perovskite-type SrTiO<sub>3</sub> in which hafnium replaces 1 of the titanium atoms in 4 formula units ((001) layer biaxially strained by -3%, P4 space group, pseudocubic a axis no longer than b) was studied in PBEsol (remark: the same calculation in r2SCAN+rVV10 missed its lab check; for one orientation of the dopants; the cell is polar, so this may be a frozen ferroelectric's response; r2SCAN+rVV10 missed a lab check of how strain shifts anatase's soft mode; omits the quantum motion that keeps real SrTiO3 non-polar), where its polar soft-mode frequency ω<sub>SM</sub> along a equals 131 cm^-1, its soft-mode frequency ω<sub>s</sub> in the b direction equals 131 cm^-1, its soft phonon frequency for polarization along c equals 128 cm^-1, its proportion of the ionic dielectric response along a arising from the soft phonon equals 0.24, its soft-mode fraction of the ionic dielectric constant along b equals 0.24 and its fractional soft-mode contribution to ε<sub>ion</sub> along c equals 0.11.
Within PBEsol, rock-salt MgO with 4 Sr for Mg in 16 formula units (one quasi-random cell, stress-free, space group Cm, pseudocubic axes a ≤ b ≤ c) (remark: the same calculation in r2SCAN+rVV10 missed its lab check; the cell is polar, so this may be a frozen ferroelectric's response; its symmetry isn't settled) is found to have a polar soft-mode frequency ω<sub>SM</sub> along a of 20 cm^-1, a soft-mode frequency ω<sub>s</sub> in the b direction of 20 cm^-1, a soft phonon frequency for polarization along c of 96 cm^-1, a proportion of the ionic dielectric response along a arising from the soft phonon of 0.89, a soft-mode fraction of the ionic dielectric constant along b of 0.89 and a fractional soft-mode contribution to ε<sub>ion</sub> along c of 0.35.
Within LDA, perovskite-type BaZrO<sub>3</sub> in which calcium replaces 4 of the barium atoms in 8 formula units (one special quasirandom structure relaxed to zero stress, space group Pm, pseudocubic a ≤ b ≤ c) (remark: the same calculation in r2SCAN+rVV10 missed its lab check; the perovskite cell's tilts and polarity may come from its cation order; the cell is polar, so this may be a frozen ferroelectric's response) is found to have a polar soft-mode frequency ω<sub>SM</sub> along a of 68 cm^-1, a soft-mode frequency ω<sub>s</sub> in the b direction of 84 cm^-1, a soft phonon frequency for polarization along c of 163 cm^-1, a proportion of the ionic dielectric response along a arising from the soft phonon of 0.14, a soft-mode fraction of the ionic dielectric constant along b of 0.11 and a fractional soft-mode contribution to ε<sub>ion</sub> along c of 0.14.
Within r2SCAN+rVV10, perovskite BaTiO3 with 4 Zr for Ti in 8 formula units (one quasi-random cell, stress-free, space group Cc, pseudocubic axes a ≤ b ≤ c) (remark: this method missed its lab check; the cell is polar, so this may be a frozen ferroelectric's response) is found to have a polar soft-mode frequency ω<sub>SM</sub> along a of 118 cm^-1, a soft-mode frequency ω<sub>s</sub> in the b direction of 109 cm^-1, a soft phonon frequency for polarization along c of 109 cm^-1, a proportion of the ionic dielectric response along a arising from the soft phonon of 0.47, a soft-mode fraction of the ionic dielectric constant along b of 0.23 and a fractional soft-mode contribution to ε<sub>ion</sub> along c of 0.23.
the Sr<sub>2</sub>HfO<sub>4</sub> member of the Ruddlesden-Popper homologous series ((001) film coherently strained by +2% in plane, P42/ncm, undistorted RP cell frame with a ≤ b) was studied in r2SCAN+rVV10 (remark: this method missed its lab check; r2SCAN+rVV10 missed a lab check of how strain shifts anatase's soft mode), where its polar soft-mode frequency ω<sub>SM</sub> along a equals 169 cm^-1, its soft-mode frequency ω<sub>s</sub> in the b direction equals 169 cm^-1, its soft phonon frequency for polarization along c equals 161 cm^-1, its proportion of the ionic dielectric response along a arising from the soft phonon equals 0.32, its soft-mode fraction of the ionic dielectric constant along b equals 0.32 and its fractional soft-mode contribution to ε<sub>ion</sub> along c equals 0.24.
Within PBEsol, anatase-phase TiO<sub>2</sub> with 2 Bi substituted for Ti and 1 O atom removed in a cell of 8 formula units (lowest in energy of the arrangements tried, relaxed to σ<sub>ij</sub> = 0, P-1 space group, indexed on the ideal anatase cell with a ≤ b) (remark: the same calculation in r2SCAN+rVV10 missed its lab check; the anatase cell is probably only metastable) is found to have a polar soft-mode frequency ω<sub>SM</sub> along a of 234 cm^-1, a soft-mode frequency ω<sub>s</sub> in the b direction of 181 cm^-1, a soft phonon frequency for polarization along c of 108 cm^-1, a proportion of the ionic dielectric response along a arising from the soft phonon of 0.11, a soft-mode fraction of the ionic dielectric constant along b of 0.13 and a fractional soft-mode contribution to ε<sub>ion</sub> along c of 0.16.
perovskite-type SrTiO<sub>3</sub> in which zirconium replaces 1 of the titanium atoms in 4 formula units ((110) layer biaxially strained by +2%, P1 space group, pseudocubic a axis no longer than b) was studied in PBEsol (remark: the same calculation in r2SCAN+rVV10 missed its lab check; for one orientation of the dopants; the cell is polar, so this may be a frozen ferroelectric's response; r2SCAN+rVV10 missed a lab check of how strain shifts anatase's soft mode; omits the quantum motion that keeps real SrTiO3 non-polar), where its polar soft-mode frequency ω<sub>SM</sub> along a equals 38 cm^-1, its soft-mode frequency ω<sub>s</sub> in the b direction equals 116 cm^-1, its soft phonon frequency for polarization along c equals 58 cm^-1, its proportion of the ionic dielectric response along a arising from the soft phonon equals 0.37, its soft-mode fraction of the ionic dielectric constant along b equals 0.11 and its fractional soft-mode contribution to ε<sub>ion</sub> along c equals 0.10.
Within r2SCAN+rVV10, the 16-formula-unit anatase TiO<sub>2</sub> cell containing 1 substitutional Ga_Ti and 1 interstitial H_i (energetically preferred among sampled configurations, mechanically free, P1 structure, axes a ≤ b of the anatase parent cell) (remark: this method missed its lab check) is found to have a polar soft-mode frequency ω<sub>SM</sub> along a of 252 cm^-1, a soft-mode frequency ω<sub>s</sub> in the b direction of 248 cm^-1, a soft phonon frequency for polarization along c of 326 cm^-1, a proportion of the ionic dielectric response along a arising from the soft phonon of 0.57, a soft-mode fraction of the ionic dielectric constant along b of 0.50 and a fractional soft-mode contribution to ε<sub>ion</sub> along c of 0.10.
LaAlO<sub>3</sub> perovskite ((111) film, 0% epitaxial strain, C2/c structure, pseudocubic cell with a ≤ b ≤ c) was studied in PBEsol (remark: the same calculation in r2SCAN+rVV10 missed its lab check; r2SCAN+rVV10 missed a lab check of how strain shifts anatase's soft mode), where its polar soft-mode frequency ω<sub>SM</sub> along a equals 174 cm^-1, its soft-mode frequency ω<sub>s</sub> in the b direction equals 165 cm^-1, its soft phonon frequency for polarization along c equals 165 cm^-1, its proportion of the ionic dielectric response along a arising from the soft phonon equals 0.78, its soft-mode fraction of the ionic dielectric constant along b equals 0.45 and its fractional soft-mode contribution to ε<sub>ion</sub> along c equals 0.44.
perovskite-type BaTiO<sub>3</sub> in which tin replaces 3 of the titanium atoms in 8 formula units (Cm (No. 8), single SQS cell at zero stress, a ≤ b ≤ c in the pseudocubic setting) was studied in PBEsol (remark: the same calculation in r2SCAN+rVV10 missed its lab check; the cell is polar, so this may be a frozen ferroelectric's response), where its polar soft-mode frequency ω<sub>SM</sub> along a equals 141 cm^-1, its soft-mode frequency ω<sub>s</sub> in the b direction equals 245 cm^-1, its soft phonon frequency for polarization along c equals 245 cm^-1, its proportion of the ionic dielectric response along a arising from the soft phonon equals 0.14, its soft-mode fraction of the ionic dielectric constant along b equals 0.23 and its fractional soft-mode contribution to ε<sub>ion</sub> along c equals 0.23.
a (001)-stacked superlattice of SrO and BaO, both in the sodium chloride structure (P4/nmm phase, stress-free 2/2 cation-layer sequence, a ≤ b along the pseudocubic axes) was studied in r2SCAN+rVV10 (remark: this method missed its lab check), where its polar soft-mode frequency ω<sub>SM</sub> along a equals 142 cm^-1, its soft-mode frequency ω<sub>s</sub> in the b direction equals 142 cm^-1, its soft phonon frequency for polarization along c equals 127 cm^-1, its proportion of the ionic dielectric response along a arising from the soft phonon equals 0.78, its soft-mode fraction of the ionic dielectric constant along b equals 0.78 and its fractional soft-mode contribution to ε<sub>ion</sub> along c equals 0.47.
perovskite-type SrTiO<sub>3</sub> in which barium replaces 1 of the strontium atoms in 4 formula units ((111) film at -2% biaxial strain, space group Pm, pseudocubic axes a ≤ b ≤ c) was studied in LDA (remark: the same calculation in r2SCAN+rVV10 missed its lab check; functionals disagree on how polar it is; for one orientation of the dopants; the cell is polar, so this may be a frozen ferroelectric's response; r2SCAN+rVV10 missed a lab check of how strain shifts anatase's soft mode; omits the quantum motion that keeps real SrTiO3 non-polar), where its polar soft-mode frequency ω<sub>SM</sub> along a equals 77 cm^-1, its soft-mode frequency ω<sub>s</sub> in the b direction equals 77 cm^-1, its soft phonon frequency for polarization along c equals 77 cm^-1, its proportion of the ionic dielectric response along a arising from the soft phonon equals 0.53, its soft-mode fraction of the ionic dielectric constant along b equals 0.37 and its fractional soft-mode contribution to ε<sub>ion</sub> along c equals 0.37.